| Crystal | Space group | System | Theory | Remark | Result |
|---|---|---|---|---|---|
| ordered Zr₀.₅Ti₀.₅As | P3̄m1 | (112̄0) surface, 3.7 Å thin film | LDA | doubtful: it includes the strain energy of another functional's geometry | surface formation energy 1.33 J m⁻² |
| MgBi₄O₈ | P1̄ | neutral Bi-site vacancy (VBi) (site 2 of 3), 26 atoms per supercell | HSE | - | calculated widest gap in the density of states around EF 0.307 eV; calculated energy of the lowest unoccupied state relative to the highest occupied state 0.000 eV |